Computed values

monoclinic HfO2(010) between Mo(110) electrodes with 5.6 more O per nm², interstitial O (3.8 Å into the monoclinic HfO2(010) from the electrode's outer plane; nearest its centre are O at 0.0 Å, Hf at 2.1 Å and Hf at 2.1 Å) in a stack / PBEsol on r2SCAN geometries (remark: atoms' shifts narrowly missed their lab check; one small model of the interface; includes a wider rearrangement of the stack; atoms move off their sites) / defect-induced O 1s BE shift in the initial-state approximation (one atom, 2.8 Å from the defect center) -0.05 eV / initial-state O 1s core-level shift (CLS) in binding energy due to the defect for a single atom at 2.9 Å from its centre (lower in value of 2 inequivalent sites there) -0.12 eV / defect-induced O 1s BE shift without final-state effects (one atom 2.9 Å from the defect center, higher signed value of the 2 site types there) -0.04 eV / initial-state O 1s core-level shift (CLS) in binding energy due to the defect for a single atom at 3.0 Å from its centre (lower in value of 2 inequivalent sites there) 0.15 eV / defect-induced O 1s BE shift without final-state effects (one atom 3.0 Å from the defect center, higher signed value of the 2 site types there) 0.42 eV / defect-induced O 1s BE shift in the initial-state approximation (one atom, 3.3 Å from the defect center) -0.03 eV